According to SCAN, Sn incorporated on the Cu sublattice in Cu2Al3 in P-3m1 (1-in-12 replacement) has a DOS within ~0.4 eV of EF of 0.280 states/eV per atom.
At the DFT-LDA level, an isolated sheet of Al3B5N5P3 in Cm (1L) shows an effective mass of electrons of 0.67 m₀.
According to DFT (PBEsol), the neutral Sn vacancy (5-fold site) in Ba2Mg4Sn3Ge in P-4m2 (supercell of 30 atoms) has a DOS within ~0.4 eV of EF of 0.241 states/eV per atom.
At the HSE06 hybrid DFT level, Ca5Pd2(001) in C2/c (3.8 Å thick) shows a calculated band-gap energy of 0.00 eV.
At the r2SCAN meta-GGA level, Ti2VPt in Ama2 shows a DOS within ~0.4 eV of EF of 0.881 states/eV per atom, a shear modulus (VRH average) of 90.92 GPa, a Young's modulus E in the Hill approximation of 235.3 GPa, an alloy formation enthalpy from the Pm-3n parent compounds Ti3Pt and V3Pt of -15.59 meV/atom, a Hill-averaged Poisson ratio of 0.294 and a polycrystalline longitudinal sound velocity of 5.746 km s⁻¹.
At the N12 level, In substituting for Sb in ScHfSb in P4/nmm (1 in 8) shows a DOS within ~0.4 eV of EF of 0.814 states/eV per atom.
At the HISS level, GdSeO3Cl(010) in Pnma (3.5 Å thick) shows an ionization potential (IP) of 8.47 eV.
According to HSE06 hybrid DFT, Hf incorporated on the Nb sublattice in NbCu2 in P6/mmm (1-in-12 replacement) (remark: doubtful: it includes the strain energy of another functional's geometry) has a substitution energy E_sub of -0.56 eV.